Calculated properties

Compound; Case; Theory; Remark; Result
the reaction W((CH3)3CN)2(CH3NCH2)(N(CH3)2)* → W((CH3)3CN)2(N(CH3)2)* + CH3NCH2* on Si-terminated tetragonal WSi2(112); -; RPBE//rev-vdW-DF2; "this method puts whole depositions too far uphill; the surface itself rearranges"; ΔEr (each adsorbed species calculated separately) -1.08 eV
gaseous RhBr3; name: rhodium tribromide; ωB97X-D3(BJ); a ground state's spin is unsure; "Hirshfeld charge on Rh 0.37 e; Hirshfeld charge on each Br atom -0.12 e"